Calculated properties

According to r2SCAN with HSE06 band edges, a Ba vacancy (V_Ba) in BaSi6ON8 (space group #44) (under the most favorable growth conditions for the defect) has an E_f(q = -1, EF = E_VBM) of 6.28 eV and an E_f(q = -2, EF = E_VBM) of 7.97 eV.
At the r2SCAN+rVV10 with HSE06 band edges level, a C-for-As substitution (C_As) in Ba13Sn8Si6As22 (space group #121) (8g site at (0.19, 0, 0.5), under growth conditions most favorable to the defect) (remark: further charges may be stable) shows an E_f(q = 0, EF = E_VBM) of 3.14 eV and an E_f(q = -1, EF = E_VBM) of 3.20 eV.